{"formula": "quartz (silicon(IV) oxide)", "sg": "P3221", "case": "C_O–Cu_i complex, defect charge of -1", "xc": "r2SCAN meta-GGA", "remark": "such values missed their lab check", "defect-induced change in the 2p binding energy of one silicon atom 0.7 Å from the center of the defect (initial-state model, relative to the perfect crystal) [eV]": -1.40, "defect-induced change in the 1s binding energy of one oxygen atom 1.2 Å from the center of the defect (initial-state model, relative to the perfect crystal) [eV]": 0.03, "defect-induced change in the 1s binding energy of one oxygen atom 1.6 Å from the center of the defect (initial-state model, relative to the perfect crystal) [eV]": -1.03, "defect-induced change in the 1s binding energy of one oxygen atom 1.8 Å from the center of the defect (initial-state model, relative to the perfect crystal) [eV]": -0.95, "defect-induced change in the 1s binding energy of one oxygen atom 3.2 Å from the center of the defect (initial-state model, relative to the perfect crystal) [eV]": -2.42, "defect-induced change in the 1s binding energy of one oxygen atom 3.4 Å from the center of the defect (initial-state model, relative to the perfect crystal) [eV]": -0.92}
{"formula": "β-trisilicon tetranitride", "case": "C_N–C_Si complex, charge state +1, at the N site with 3 Si neighbors at 1.73 Å", "xc": "r2SCAN meta-GGA", "remark": "such values missed their lab check; the frozen core may make Si's shifts 10 to 20% too large", "defect-induced change in the 2p binding energy of one silicon atom 2.4 Å from the center of the defect (initial-state model, relative to the perfect crystal) [eV]": 0.42, "defect-induced change in the 2p binding energy of one silicon atom 2.5 Å from the center of the defect (initial-state model, relative to the perfect crystal) [eV]": 0.39, "defect-induced change in the 2p binding energy of one silicon atom 2.6 Å from the center of the defect (initial-state model, relative to the perfect crystal) [eV]": 0.92, "initial-state Si 2p core-level binding-energy shift relative to the perfect crystal (single atom 3.2 Å from the defect center, lower value of the 2 inequivalent sites at that distance) [eV]": 0.45, "Si 2p BE shift vs. defect-free bulk in the initial-state approximation (single atom 3.2 Å from the defect centre, higher-valued of 2 environments at this distance) [eV]": 0.60, "defect-induced change in the 2p binding energy of one silicon atom 3.4 Å from the center of the defect (initial-state model, relative to the perfect crystal) [eV]": 0.41}